crystal; space group; functional; result
Zn₃Se₂S; Cmc2₁; SOGGA11; formation energy -0.60 eV per atom
MnZnS₂; P4̄m2; hybrid DFT (HSE06); calculated band gap 2.93 eV
SrBa2Br5Cl; Cm; r2SCAN+rVV10; formation energy -2.74 eV per atom
CdZnSi₂P₄; I4̄; DFT (PBEsol); bulk modulus 87 GPa